Computed values

| Crystal | System | Theory | Remark | Ta 4f7/2 BE (vs. EF, one-point calibration to experiment) [eV] |
|---|---|---|---|---|
| adsorbate-free cubic-phase TaN(100) with structural distortion | surface Ta atom (bonded to 3 N, and to N and F of the adsorbate; 0.3 Å above the adsorbate-free surface's top heavy atom) beside reacted NF3 (split into N (on Ta) and 3 × F (on Ta)), at a coverage of 0.65/nm² | RPBE ΔSCF on r²SCAN+rVV10 geometries | its lab check passed, but had no case like this; the thin slab distorts; the surface is metastable, as it has a lower form; the slab is probably too thin, so it may be 0.4 eV off; its calibration, in a metal, may not carry over; other products may be lower | 24.69 |